- Cd-substituted GaAlAs2 (P-4m2, 3.12% of Ga atoms replaced, dopant density 3.4×10²⁰ cm⁻³), ordered alloy, periodic array of neutral dopants, at the undoped r2SCAN lattice, no spin-orbit coupling: LAK on r2SCAN geometries (remark: not checked against measurements) conduction band energy at the Γ point with respect to the CBM in the pristine host 0.144 eV, shift of the Γ-point conduction band valley relative to E_C after doping 0.000 eV, energy of the conduction-band valley on the Γ→M line at 0.94 of its length relative to the CB minimum, undoped host 0.248 eV, Δ energy of the conduction valley 0.94 of the way from Γ to M above the CBM, doped vs. undoped -0.010 eV
- Se-doped GaAlAs2 (P-4m2, 1.4×10²¹ cm⁻³, 6.25% of As sites substituted), ordered alloy, periodic array of neutral dopants, at the undoped r2SCAN lattice, no spin-orbit coupling: DFT-r2SCAN (remark: not checked against measurements) conduction band energy at the Γ point with respect to the CBM in the pristine host 0.074 eV, shift of the Γ-point conduction band valley relative to E_C after doping -0.056 eV, energy of the conduction-band valley on the Γ→M line at 0.94 of its length relative to the CB minimum, undoped host 0.303 eV, Δ energy of the conduction valley 0.94 of the way from Γ to M above the CBM, doped vs. undoped 0.032 eV
- Ge (Fd-3m) with O on 1.56% of the Ge sites (6.8×10²⁰ cm⁻³), periodic array of neutral dopants, at the undoped r2SCAN lattice, site symmetry mm2, no spin-orbit coupling, conduction band edge taken at L: TASK on r2SCAN geometries (remark: not checked against measurements; another form is close in energy, and other methods may prefer it; its carriers are neither clearly free nor bound) conduction band energy at the Γ point with respect to the CBM in the pristine host -0.077 eV, shift of the Γ-point conduction band valley relative to E_C after doping -0.013 eV, energy of the Δ valley (0.81 of the way from Γ to X) above the conduction band minimum in the undoped host 0.439 eV, change with doping in the height above the conduction band edge of the valley lying 0.81 of the way from Γ to X 0.007 eV
- Mg-substituted GaAlAs2 (P-4m2, 3.12% of Al atoms replaced, dopant density 3.4×10²⁰ cm⁻³), ordered alloy, periodic array of neutral dopants, at the undoped r2SCAN lattice, no spin-orbit coupling: LAK on r2SCAN geometries (remark: not checked against measurements) conduction band energy at the Γ point with respect to the CBM in the pristine host 0.144 eV, shift of the Γ-point conduction band valley relative to E_C after doping -0.004 eV, energy of the conduction-band valley on the Γ→M line at 0.94 of its length relative to the CB minimum, undoped host 0.248 eV, Δ energy of the conduction valley 0.94 of the way from Γ to M above the CBM, doped vs. undoped 0.006 eV